RbYS₂(11-20) on SiGe(110) | r2SCAN+rVV10 | interface separation energy: 1.04 J m⁻² | shortest interfacial contact distance: 2.20 Å | interface dipole: -2.14 eV
AgMg(110)–WSi₂(110) interface | r2SCAN+rVV10 | work of interfacial separation per unit area: 2.25 J m⁻² | adhesion energy Wad (capped at twice the metal's surface energy): 2.18 J m⁻² | equilibrium wetting angle θeq: 0 ° | vertical distance across the interface: 2.34 Å
Co₂Si(100) on SnTe(100) | r2SCAN+rVV10 (remark: this method failed a lab check: work of separation) | interface separation energy: 2.53 J m⁻²
Zr(0001) on BaSrTi₂O₆(100) [perovskite (110)] | r2SCAN+rVV10 (remark: this method failed a lab check: work of separation) | interface separation energy: 2.68 J m⁻²
Ni₃B(001) on Ba₃P₁₄(010) | r2SCAN+rVV10 (remark: this method failed a lab check: work of separation) | interface separation energy: 2.80 J m⁻²
F-43m ScNiSb(110) on Fm-3m BaSe(100) | r2SCAN+rVV10 | interface separation energy: 0.74 J m⁻² | shortest interfacial contact distance: 2.47 Å | interface dipole: 1.80 eV
cubic CdSe(110) on InGaAs₂(100) [zincblende (110)] | r2SCAN+rVV10 | interface separation work (W_sep): 1.20 J m⁻² | shortest interfacial contact distance: 2.48 Å | interface dipole: 0.00 eV
Ba₃MgNb₂O₉(11-20) on TmN(100) | r2SCAN+rVV10 | interface separation energy: 0.98 J m⁻² | shortest interfacial contact distance: 2.27 Å | interface dipole: -0.23 eV